ordered K₀.₅Na₀.₅Cl (space group P4/mmm) by LAK (remark: doubtful: it includes the strain energy of another functional's geometry) -> energy of mixing from NaCl and KCl in the Fm-3m structure 60.16 meV/atom
ordered K₀.₂₅Na₀.₇₅Cl (space group Pm3̄m) by LAK (remark: doubtful: it includes the strain energy of another functional's geometry) -> energy of mixing from NaCl and KCl in the Fm-3m structure 58.80 meV/atom